hafnium manganese silicide (HfMnSi2) (space group Pbam) by r²SCAN => 5d-projected electron count per Hf site in the occupied bands 3.3, DOS-weighted average of E − EF over occupied Hf 5d states -2.99 eV, 3d-projected electron count per Mn site in the occupied bands 6.0, DOS-weighted average of E − EF over occupied Mn 3d states -2.28 eV, 3p-projected electron count per Si site in the occupied bands 2.9, DOS-weighted average of E − EF over occupied Si 3p states -4.00 eV
YAg3Al2 (space group Cmmm) by r²SCAN => ε2^inter(0.5 eV) 62, ε2^inter(0.75 eV) 33, ε2^inter(1 eV) 15, ε2^inter(1.25 eV) 11, ε2^inter(1.5 eV) 11, ε2^inter(2 eV) 12